First-principles data

DFT-HSE06 gives the sodium lithium lutetium oxide Na<sub>4</sub>Li<sub>2</sub>Lu<sub>4</sub>O<sub>9</sub> [P2<sub>1</sub>/m] a calculated bandgap of 4.63 eV. r2SCAN+U predicts that the palladium chromium fluoride PdCrF<sub>6</sub> [P-1] has a calculated bandgap of 0.79 eV. DFT-HSE06 predicts that KAgTa<sub>2</sub>Si<sub>4</sub>O<sub>14</sub> [Cmm2] has a calculated bandgap of 5.12 eV. DFT-HSE06 predicts that the copper gold tantalum telluride CuAu<sub>2</sub>TaTe<sub>4</sub> [P4<sub>2</sub>/n] has a calculated bandgap of 1.24 eV. DFT-HSE06 predicts that AlAs (aluminium arsenide) has a calculated bandgap of 2.09 eV. In experiments on AlAs (F-43m), the band gap is 2.2 eV (zinc blende, 300 K). DFT-r2SCAN predicts that ordered Hf<sub>0.5</sub>Zr<sub>0.5</sub>B<sub>2</sub> [P6/mmm] has a calculated bandgap of 0.00 eV. DD-r2SCANH with spin-orbit coupling gives the potassium rhenium nitride K<sub>2</sub>ReN<sub>3</sub> [Cmcm] a calculated bandgap of 2.00 eV. DFT-r2SCAN gives intermetallic Ca<sub>5</sub>Sm<sub>2</sub>Rh [P-6m2] (NM calculation) (remark: 4f levels left out) a calculated bandgap of 0.00 eV. GW (G₀W₀@r2SCAN) predicts that Ba2Re2O9 [Pnma] (start: r²SCAN) has a calculated bandgap of 4.75 eV. r2SCAN+rVV10 gives the mercury platinum telluride HgPt<sub>2</sub>Te<sub>3</sub> [P-3m1] a calculated bandgap of 0.00 eV. DD-r2SCANH with spin-orbit coupling gives CdGa<sub>2</sub>SiP<sub>4</sub> [I-4] a calculated bandgap of 1.89 eV. DFT-HSE06 gives GaAlTeO<sub>6</sub> [P4<sub>2</sub>nm] a calculated bandgap of 3.84 eV. DFT-HSE06 gives Lu<sub>3</sub>MgAs<sub>3</sub>Te [I-43m] (remark: without spin-orbit coupling) a calculated bandgap of 0.13 eV. DFT-HSE06 predicts that the gallium rhodium oxide Ga<sub>3</sub>Rh<sub>5</sub>O<sub>12</sub> [R3] has a calculated bandgap of 3.21 eV. DD-RSH-CAM predicts that Si17C18 [Cm] has a calculated bandgap of 2.97 eV. DFT-HSE06 gives the magnesium vanadium sulfide Mg<sub>3</sub>VS<sub>4</sub> [Pm-3m] a calculated bandgap of 3.06 eV.